First-principles data

Compound & Case & Theory & Remark & Bond length C-N [Å] & Bond length C-C [Å] & Height above the adsorbate-free surface's top heavy atom [Å] \\
\hline
hydroxylated monoclinic HfO2(001), with 7.6 bridging OH per nm² & C atom (in C12H29N3Ta; bonded to N and 3 C) of the adsorbed product of the step O-H* + Ta(NtBu)(NEt2)3 → O-Ta(NtBu)(NEt2)2* + HNEt2, coverage 0.95 per nm² & r2SCAN+rVV10 & the product may have lower forms & 1.44 & 1.54 & 2.8 \\